{"formula": "TaNb4N5", "sg": "#8", "case": "ε_biax = +3% in the (001) plane, all other strains zero", "xc": "PBEsol", "electronic DOS in a window of about ±0.2 eV centered on the Fermi energy [states/eV per atom]": 0.091, "E_strained − E_unstrained [meV/atom]": 45.99, "half-trace of the in-plane stress tensor (compression negative) [GPa]": 21.88}
{"formula": "TaVO5", "sg": "#6", "xc": "revPBE", "remark": "doubtful: it includes the strain energy of another functional's geometry", "enthalpy of formation [eV/atom]": -2.35}
{"formula": "In2PAs", "sg": "#156", "case": "-0.5% [0001] uniaxial strain", "xc": "PBEsol", "min. optical phonon freq. at Γ (imag. as negative) [cm^-1]": 43.82}
{"formula": "Hg2BiCl", "sg": "#160", "xc": "PBE", "electronic DOS in a window of about ±0.2 eV centered on the Fermi energy [states/eV per atom]": 0.204}